Calculations on a C atom (bonded to 2 H and 2 C; one of 2 alike) of intact adsorbed BuNH2 on adsorbate-free Ru(0001) (θ = 0.99 nm⁻²) with RPBE ΔSCF on r2SCAN+rVV10 geometries (remark: its lab check passed, but had no case like this) yield an E_B(C 1s) (E_F = 0, calibrated to one experimental line) of 284.80 eV.
Calculations on a C atom (in C5H4; bonded to H and 2 C, and to Mo of the surface; one of 2 alike) of the adsorbed product of the step C5H5* → C5H4* + H* (earlier: Cp is adsorbed alone) on adsorbate-free Mo(110) (θ = 0.89 nm⁻²) with RPBE ΔSCF on r2SCAN+rVV10 geometries (remark: its lab check passed, but had no case like this; the product may have lower forms) yield an E_B(C 1s) (E_F = 0, calibrated to one experimental line) of 284.63 eV.
With HSE06 ΔSCF on r2SCAN+rVV10 geometries, we obtain for a C atom (in C4H12NSi; bonded to 3 H and C; one of 2 alike) of the adsorbed product of the step O-H* + SiH2(NEt2)2 → O-SiH2(NEt2)* + HNEt2 on amorphous SiO2 with 4.1 OH groups/nm² (θ = 0.69 nm⁻²) (remark: its lab check passed, but had no case like this; one small patch, and a learned potential made the glass; the surface is metastable, as it has a lower form; the product may have lower forms) a binding energy E_b of the carbon 1s level with respect to the vacuum level of the surface without adsorbates (calibrated to one measured line) of 290.18 eV.
With PBEsol ΔSCF on r2SCAN+rVV10 geometries, we obtain for a C atom (in C2H5; bonded to 3 H and C) of reacted GaEt3 (split into C4H10Ga (on Al and O) and C2H5 (on Al)) on Al2O3(0001) (α phase, clean surface) (θ = 0.73 nm⁻²) (remark: its lab check passed, but had no case like this; other products may be lower) a binding energy E_b of the carbon 1s level with respect to the vacuum level of the surface without adsorbates (calibrated to one measured line) of 289.16 eV.
With r2SCAN ΔSCF on r2SCAN+rVV10 geometries, we obtain for a C atom (bonded to 3 F and C; C-F 1.33 to 1.38 Å, C-C 1.51 Å) of intact adsorbed hexafluoroacetylacetone (enol) on amorphous HfO2 with 6.7 OH groups/nm² (θ = 0.84 nm⁻²) (remark: its lab check passed, but had no case like this; one small patch, and a learned potential made the glass; at best metastable, as a reacted form is lower; a bond of the surface opens; less sure, as electrons probably drifted into a level that the hole pulls down) a binding energy E_b of the carbon 1s level with respect to the vacuum level of the surface without adsorbates (calibrated to one measured line) of 297.50 eV.